Simulation summary

Task: estimate the DFT-PBEsol result for a neutral titanium monovacancy (VTi) in La1 Sb2 Ti1 (P4/nmm, tetragonal) (32-atom cell).
Answer: DOS within ~0.4 eV of E_F 0.781 states/eV per atom

Task: estimate the DFT (r2SCAN) result for the (11-20) surface of NaGeP (P63mc) (10.9 Å film).
Answer: electron affinity (EA) 3.1 eV